First-principles data

We ran r2SCAN+rVV10 on a sheet of Bi2Te2S [R-3m] (1 layer) and found that its E_vac − E_VBM is 5.63 eV.
When the (110) surface of chalcopyrite CGSe (slab thickness = 7.8 Å) is calculated with PBE, the E_vac − E_VBM is 5.00 eV.
When a neutral Sn-on-Se antisite in a sheet of Sn2SeS3 (36-atom cell) is calculated with HSE06@PBE (remark: doubtful), the E_vac − E_VBM is 5.94 eV.
When the (100) surface of orthorhombic magnesium silicon nitride (slab thickness = 10.6 Å) is calculated with HSE06@PBE, the E_vac − E_VBM is 5.69 eV.